First-principles data

PBE run on La2NP (space group R-3m, rhombohedral), biaxially strained by +0.5% in the (0001) plane (remark: without LO-TO splitting) finished: highest optical phonon frequency at Γ = 343 1/cm
CHGNet 0.3.0+D3(BJ) (machine-learned potential) run on Al4Te2SeS (space group P3m1, trigonal) (remark: without LO-TO splitting) finished: highest optical phonon frequency at Γ = 420 1/cm
LDA run on Hg3S2Se (space group I-4m2, tetragonal) (remark: without LO-TO splitting) finished: highest optical phonon frequency at Γ = 267 1/cm
MACE-MPA-0 (machine-learned potential) run on SnSiO4 (space group P321) (remark: without LO-TO splitting) finished: highest optical phonon frequency at Γ = 1126 1/cm
non-SCC DFTB (tight binding) run on C2Si (space group P3m1) (remark: without LO-TO splitting) finished: highest optical phonon frequency at Γ = 1138 1/cm
rev-vdW-DF2 run on Ru (remark: without LO-TO splitting) finished: highest optical phonon frequency at Γ = 261 1/cm
PBE run on VTiSi2 (space group Pmmm, orthorhombic) (remark: without LO-TO splitting) finished: highest optical phonon frequency at Γ = 424 1/cm
PBEsol run on AgMo (space group Cmme, orthorhombic) (remark: without LO-TO splitting) finished: highest optical phonon frequency at Γ = 221 1/cm